Calculated properties

According to rev-vdW-DF2, CHCC* → CH* + C2* on the Si-terminated C49-TiSi2(021) surface (a < c < b) (remark: not checked against measurements) has a ΔEr (each adsorbed species calculated separately) of 0.15 eV.

At the r2SCAN+rVV10 level, the reaction [C2H5O]* + MoO2Cl2 → Cl* + [C2H5O]MoO2Cl at a full inhibitor layer of ethanol (bound by EtOH + OH* → C2H5O* + H2O; 4.7 per nm²) on OH-terminated amorphous Ta2O5 (4.7 OH nm⁻²) (cell footprint 1.27 nm²) (remark: not checked against measurements; one patch of a glass that a learned potential made; the slab has a lower form) shows a reaction energy between isolated reactants and isolated products of 0.14 eV.

At the r2SCAN+rVV10//rev-vdW-DF2 level, *COOH → *COH + *O over Pt(111) (remark: not checked against measurements) shows a ΔEr (each adsorbed species calculated separately) of 0.44 eV.

According to rev-vdW-DF2, the reaction CH3CHC(O)CHCHCCH* + O* → CH2CHC(O)CHCHCCH* + OH* on Mo(110) (remark: not checked against measurements) has a ΔEr (each adsorbed species calculated separately) of 0.52 eV.